Bi8O8Te3S [P4/mmm, no. 123]
functional: DFT-r2SCAN
ΔE_mix vs. Pnnm Bi2O2S and Pnnm Bi2O2Te: 12.97 meV atom⁻¹

Bi8O8TeS3 [C2/m]
functional: DFT-PBEsol
ΔE_mix vs. Pnnm Bi2O2S and Pnnm Bi2O2Te: 12.65 meV atom⁻¹